Calculated properties

When a Zn atom (neighbours O at 1.94, 1.99 and 2.02 Å; H at 1.65 Å; nearest metal Zn at 2.92 Å; 1.65 Å from the defect) at interstitial H (charge -1; as H on metal; nearest metals Zn at 1.7 Å, Zn at 1.7 Å, Ga at 3.3 Å, Zn at 3.5 Å and In at 3.7 Å) in amorphous InGaZnO4 of low density (5.53 g/cm³) is calculated with HSE06 ΔSCF on r2SCAN geometries (remark: not checked against measurements; a learned potential made the glass; usually not the lowest form at this charge; without the cell's charged background, about 0.2 eV higher per unit of positive charge), the ΔE_B(Zn 2p) with respect to the pristine-film Zn average is -0.32 eV.